Simulation summary

At the PBEsol level, BaC2N2S2 [C2/c] shows a maximum zone-centre vibrational frequency of the computational cell of 2051 cm-1.
At the r2SCAN+rVV10 level, the lead bismuth oxide PbBi₂O₄ [R-3m] shows a cell volume per atom of 19 A^3/atom.
According to MVS, intermetallic MnZn₄ [Im-3m] (remark: not the ground state) has an electronic density of states near the Fermi level (within about 0.4 eV) of 0.602 states/eV per atom and a largest atomic spin magnetic moment of 3.386 Bohr magnetons.
At the BEEF-vdW level, the gallium aluminum phosphide Ga₃AlP₄ [Pmm2] shows a cell volume per atom of 21 A^3/atom.
According to r2SCAN, NaAlAsH [P6₃mc] (pressure: 12 GPa) has a static dielectric constant ε0 of 8.
At the optB88-vdW level, the rubidium indium sulfide RbInS₂ [I4/mcm] shows an effective mass of electrons of 0.29 m_e.
According to WC, intermetallic Sr₂Bi₃ [Immm] (remark: doubtful: it includes the strain energy of another functional's geometry) has a heat of formation of -0.8 eV per atom.
According to SCAN+rVV10, Pb₂GeSiSe₈ [C2/m] has an electronic density of states near the Fermi level (within about 0.4 eV) of 0.293 states/eV per atom.
At the PET-OMat-S (machine-learned potential) level, the lanthanum cobalt hydride LaCoH₆ [R-3m] (-1% isotropic strain within the (0001) plane) shows a cell volume per atom of 8 A^3/atom.
At the r2SCAN level, InGa₅B₂Sb₈ [R3m] (under uniaxial strain of -1% in the [11-20] direction) (remark: without LO-TO splitting) shows a top zone-centre optical mode of 549 cm-1.
At the HSE06 level, the hafnium niobium tantalum germanide HfNbTa₂Ge₂ [Cmcm] (remark: doubtful: the cell and its end members may not have kept one structure) shows a formation energy referenced to the I4/mmm phases of HfTaGe and NbTaGe of -7.007 meV atom⁻¹.
At the r2SCAN level, thallium vanadium sulfide [I-43m] shows a relative permittivity εr (electronic contribution, averaged over directions) of 7.089, a polarization-averaged long-wavelength refractive index of 2.663 and a double refraction (ne − no) of 0.000.
At the mBEEF level, intermetallic CaLaAuGa [F-43m] shows an electronic density of states near the Fermi level (within about 0.2 eV) of 0.599 states/eV per atom and a mean Fermi velocity ⟨vF⟩ of 5.138 10⁵ m/s.
At the HSE12 level, YRh₂B₂C [I4/mmm] shows a theoretical energy gap of 0.0 eV.
According to HSE06, intermetallic Ru₃PtNi₂ [P3m1] (remark: doubtful: the cell isn't fully relaxed) has an electronic density of states near the Fermi level (within about 0.2 eV) of 0.450 states/eV per atom, a spin polarization ratio near the Fermi energy of 1.69 % and a largest atomic spin magnetic moment of 1.251 Bohr magnetons.
According to TM, the barium phosphide Ba₂P [Fm-3m] has a theoretical energy gap of 0.0 eV.